Computed values

TiO2(112) (I41/amd) covered by fcc Pd(100) by r²SCAN+rVV10 with HSE06 band edges (remark: this method failed a lab check: a barrier's change between two metals on one substrate) => electron barrier 0.465 eV, hole barrier 3.13 eV; vs expt.: Pd on TiO2: Schottky barrier for electrons = 0.67 eV (initial value in air, before hydrogen exposure)